Crystal & Symmetry & Case & Method & Remark & Substitution energy E$_{sub}$ [eV] \\
\hline
MgScAu$_{2}$Si$_{2}$ & Amm2 & Al$_{\mathrm{Si}}$, site fraction 1/8 & r²SCAN+SOC & doubtful: it includes the strain energy of another functional's geometry & 0.16 \\